compound & space group & functional & mean electron effective mass [m_e] \\
\hline
Ag2GeF8 & C2/m & r2SCAN+rVV10 & 4.50 \\
BaMn3(PO4)3 & Imma & r2SCAN+U & 1.30 \\
Ba2CaMg3F12 & R-3m, no. 166 & r²SCAN & 0.53 \\
RbMgVCl6 & C2, no. 5 & r2SCAN+U+rVV10 & 12.00 \\
YBiV2O8 & I-4m2, no. 119 & r²SCAN & 1.70 \\
C8H4N8Tl2 & C2/c & r2SCAN+rVV10 & 3.40 \\
AgCuHgSnS4 & I-4, no. 82 & HSE06 + spin-orbit coupling & 0.12 \\
Ga2Al2As2O9 & Pbam, no. 55 & r²SCAN & 0.80 \\